Calculated properties

With binary-encounter-Bethe (BEB) theory on G0W0 levels//ωB97X-D3(BJ), we obtain for gaseous SiH2 (name: silylene) (remark: not checked against measurements) a total electron impact ionisation cross-section at 70 eV of 4.85 Å², a total electron impact ionisation cross-section at 100 eV of 4.37 Å², a total electron impact ionisation cross-section at 200 eV of 3.11 Å², a total electron impact ionisation cross-section at 500 eV of 1.68 Å² and a total electron impact ionisation cross-section at 1000 eV of 0.980 Å².
With r²SCAN, we obtain for an O atom (bonded to 3 In; 2.05 Å from the defect) at interstitial H (charge +1; as a hydroxyl; nearest metals Zn at 2.3 Å, In at 2.4 Å, In at 2.6 Å, In at 2.7 Å and In at 3.5 Å) in amorphous multicomponent oxide with In, Ga and Zn cations in a mole ratio of 3:2:1 (remark: such values missed their lab check; a learned potential made the glass) a ¹⁷O quadrupole coupling C_Q (eQV_zz/h) of 4.77 MHz and a quadrupolar asymmetry of 0.16.
Calculations on the P-Ti pair (P_{Si}–Ti_{Si}) in β-trisilicon tetranitride (charge +1, atom: P with 4 N at 1.62 to 1.67 Å, part of the defect) with PBEsol ΔSCF on r²SCAN geometries (remark: such values missed their lab check, which had only other elements) yield a P 2p core-level binding energy shift relative to substitutional P on the Si site in charge state +1 of -0.22 eV.
With HSE06 on r²SCAN geometries, we obtain for a Ga atom (neighbours O at 1.81, 1.82, 1.83 and 1.89 Å; nearest metal Ga at 3.14 Å; 2.42 Å from the defect) at interstitial H (charge +1; as a hydroxyl; nearest metals Ga at 2.4 Å, Ga at 2.4 Å, Ga at 2.8 Å, Ga at 3.0 Å and Ga at 3.1 Å) in amorphous Ga-Zn oxide (Ga:Zn = 5:1) (remark: such values missed their lab check; a learned potential made the glass) a nuclear quadrupole coupling constant C_Q of ⁷¹Ga of 15.4 MHz and a quadrupolar asymmetry of 0.70.
With ωB97M-V/C-PCM//B3LYP-D4, we obtain for the aqueous cleavage of the Si-O bond of Si(OSi(OH)3)2(OH)-OSi(OH)3 (a cluster model of SiO2) by water (helped by H3PO4) (3 further explicit waters, etchant at 1 mol/L, associative path) (remark: this method missed its lab check; the change with temperature is unreliable) a decadic logarithm of the Eyring–Polanyi rate per bond in s⁻¹ at 80 °C with etchant at 1 mol dm⁻³ of -1.5 and a decadic logarithm of the Eyring–Polanyi rate per bond in s⁻¹ at 160 °C with etchant at 1 mol dm⁻³ of -1.3.
With r²SCAN+rVV10//rev-vdW-DF2, we obtain for the reaction AlCl* → Al* + Cl* on Al/Cu-terminated θ-CuAl2(101) (remark: the same calculation in rev-vdW-DF2 missed its lab check) a barrier height from the adsorbed reactant to the transition state of 0.49 eV and a transition-state energy referenced to the vapour-phase reactant of -1.91 eV.
With RPBE on r²SCAN geometries, we obtain for a Pd-on-N substitution in tungsten mononitride (WN) (space group Pm-3m, #221) (chemical potentials bounded by the elemental phases or spontaneous vacancy formation, competing compounds not considered) (remark: not checked against measurements) a dissolution energy of Pd from bulk Pd (W-rich) of 3.07 eV and a dissolution energy of Pd from bulk Pd (N-rich) of 3.55 eV.
With BEEF-vdW on rev-vdW-DF2 geometries, we obtain for an ordered monolayer of the amine C8H19N (R-NH2 → RNH2*, R = octyl) on bare Re(0001) (remark: not checked against measurements; a small difference, which magnifies errors) a grafting energy per additional molecule between grafting densities of 3.81 and 4.36 nm⁻² (negative = favourable) of -0.2 eV and a grafting energy per additional molecule between grafting densities of 4.36 and 5.08 nm⁻² (negative = favourable) of -0.5 eV.
With optB88-vdW on rev-vdW-DF2 geometries, we obtain for an ordered monolayer of the aminosilane C12H29NSi (O-H* + R-SiMe2(NMe2) → O-SiMe2R* + HNMe2, R = octyl) on Si(111), with one OH on each top Si atom (packing density 2.61 molecules/nm², 1 per supercell) (remark: this kind of calculation missed its lab check; such changes were mostly too negative) a work function change upon coating (vacuum level shift, no band bending) of -0.20 eV.
With HSE06 ΔSCF, we obtain for a Ga atom (bonded to 4 O at 1.81 to 1.89 Å; 1.8 Å from the defect's centre; 4.4 Å into the amorphous InGaZnO4 from the interface) at a Ga vacancy with added 3 H (charge 0; 3.0 Å into the amorphous InGaZnO4 from the interface) in a stack of amorphous SiO2 on amorphous InGaZnO4 (remark: atoms' shifts narrowly missed their lab check; one small model of the interface; includes a wider rearrangement of the stack; an unsure alignment; atoms move off their sites) a Ga 2p CLS vs. mean BE inside defect-free a-InGaZnO4 of 0.40 eV.
With RPBE-D3//r²SCAN+rVV10, we obtain for MoO2Cl2 on fluorinated MgO(111) with bridging F at a surface density of 13.1 nm⁻² (intact molecule, surface coverage 1.09 nm^-2) (remark: not checked against measurements) an adsorption energy (negative if bound) of -0.47 eV.
Calculations on the O atom (of those within 4 Å) whose 1s level changes most at an O vacancy (charge 0) in amorphous multicomponent oxide with In, Ga and Zn cations in a mole ratio of 2:1:3 with HSE06 on r²SCAN geometries (remark: such values missed their lab check; a learned potential made the glass; some sites may ionize in a larger cell; some sites include a lasting rearrangement of the glass) yield a size of the quadrupole coupling C_Q of ¹⁷O, mean over the 5 sites where it's bonded to 1 In, 1 Ga and 2 Zn of 2.49 MHz.